Calculations on Ag3NiCl6 in R-3, no. 148 with r2SCAN+U yield a N(E_F) of 0.38 per eV per atom. Calculations on Ca2Au4Ga3Sn in P-4m2, no. 115 with r2SCAN meta-GGA yield a N(E_F) of 0.38 per eV per atom. With r2SCAN meta-GGA, we obtain for Gd3Rh2Cd3 in P-62m, no. 189 a N(E_F) of 0.51 per eV per atom. Calculations on Cu2Au3Zn3 in P-62m, no. 189 with r2SCAN meta-GGA yield a N(E_F) of 0.27 per eV per atom. Calculations on Sc2CoSi in Amm2, no. 38 with r2SCAN meta-GGA yield a N(E_F) of 0.59 per eV per atom. Calculations on Ba5RhAu in C2/c with r2SCAN meta-GGA yield a N(E_F) of 0.53 per eV per atom. With r2SCAN meta-GGA, we obtain for CaNi5P2 in Immm a N(E_F) of 0.64 per eV per atom. Calculations on HfAu4Al3 in R-3m, no. 166 with r2SCAN meta-GGA yield a N(E_F) of 0.27 per eV per atom. Calculations on Pd2Ag3Au2 in C2/m, no. 12 with r2SCAN meta-GGA yield a N(E_F) of 0.29 per eV per atom. Calculations on MgRhBi2 in P-3m1 with r2SCAN meta-GGA yield a N(E_F) of 0.39 per eV per atom. Calculations on Pa3N4Se in P4/mmm, no. 123 with r2SCAN meta-GGA yield a N(E_F) of 0.19 per eV per atom. With r2SCAN meta-GGA, we obtain for AgGa7 in Fm-3m a N(E_F) of 0.28 per eV per atom. With r2SCAN meta-GGA, we obtain for MnRuRhAl in F-43m, no. 216 a N(E_F) of 0.47 per eV per atom. Calculations on Y8C3OSe3 in R-3m, no. 166 with r2SCAN meta-GGA yield a N(E_F) of 0.33 per eV per atom. Calculations on La4IrSi in P21/m with r2SCAN meta-GGA yield a N(E_F) of 0.94 per eV per atom. With r2SCAN meta-GGA, we obtain for Sr2Pt4Ge3Bi in P-4m2, no. 115 a N(E_F) of 0.45 per eV per atom. With r2SCAN meta-GGA, we obtain for Ta5Nb2 in I4/mmm a N(E_F) of 1.29 per eV per atom. With r2SCAN meta-GGA, we obtain for Sc4InGaO in Cmcm, no. 63 a N(E_F) of 0.19 per eV per atom. With r2SCAN meta-GGA, we obtain for Pd8Al2Ge in Immm, no. 71 a N(E_F) of 0.36 per eV per atom. Calculations on V7Ru in Im-3m, no. 229 with r2SCAN meta-GGA yield a N(E_F) of 1.25 per eV per atom. With r2SCAN meta-GGA, we obtain for W6Fe7 in R-3m, no. 166 a N(E_F) of 0.90 per eV per atom. Calculations on Nb2Mn4Ga3C3 in C2/c, no. 15 with r2SCAN meta-GGA yield a N(E_F) of 0.35 per eV per atom. With r2SCAN meta-GGA, we obtain for Y3Mg3CuAuZn in P-6, no. 174 a N(E_F) of 0.82 per eV per atom. With r2SCAN meta-GGA, we obtain for La6FeAg2 in P21/c, no. 14 a N(E_F) of 1.07 per eV per atom.